When the Ag₁₃Ga₅ (103) surface (space group Pm, monoclinic) is calculated with DFT (r2SCAN), the surface formation energy is 0.95 J/m2.
We ran r²SCAN+rVV10 on the KSnSb (101̄2) surface (space group P6₃mc, hexagonal) (remark: may be polar) and found that its surface formation energy is 0.56 J/m2.
When the (100) surface of Tc5Si3 (space group I4/mcm) is calculated with DFT (r2SCAN), the surface formation energy is 2.32 J/m2.
We ran DFT (r2SCAN) on the TaSi₁₅C₁₆ (121) surface (space group Cm, monoclinic) and found that its surface formation energy is 2.29 J/m2.
When the Nb₂ReMn₃ (101̄0) surface (space group P6₃/mmc, hexagonal) is calculated with DFT (r2SCAN), the surface formation energy is 2.31 J/m2.
We ran DFT (r2SCAN) on the Sr₂CuGaO₃S (102) surface (space group P4/nmm, tetragonal) and found that its surface formation energy is 0.86 J/m2.
We ran DFT (r2SCAN) on the Ti₆Zn₂N (101̄0) surface (space group P3̄m1, trigonal) and found that its surface formation energy is 1.99 J/m2.
We ran DFT (r2SCAN) on the AuRuTe₄ (102̄) surface (space group P2/m, monoclinic) and found that its surface formation energy is 0.49 J/m2.
When the La₂Rh₂Zn₁₅ (0001) surface (space group R3̄m, rhombohedral) is calculated with DFT (r2SCAN), the surface formation energy is 1.10 J/m2.
When the (31-1) surface of Rb2Bi4Se7 (space group P21/m) is calculated with DFT (r2SCAN), the surface formation energy is 0.27 J/m2.
We ran DFT (r2SCAN) on the HfTa₃Ga₂ (111) surface (space group Fmm2, orthorhombic) and found that its surface formation energy is 2.44 J/m2.
When the (112) surface of Ca2TaMoO6 (space group P21/c) is calculated with r²SCAN+U, the surface formation energy is 1.53 J/m2.
We ran DFT (r2SCAN) on the (110) surface of Sm3NbO7 (space group Cmcm) and found that its surface formation energy is 1.11 J/m2.
We ran DFT (r2SCAN) on the Hf₂Fe₇ (010) surface (space group C2/m, monoclinic) and found that its surface formation energy is 2.48 J/m2.
We ran DFT (r2SCAN) on the TiNb₂B₄ (112) surface (space group Immm, orthorhombic) and found that its surface formation energy is 3.14 J/m2.
We ran DFT (PBEsol) on the Ni₃₁Si₁₂ (101̄1) surface (space group P321, trigonal) (treated as non-magnetic) and found that its surface formation energy is 2.41 J/m2.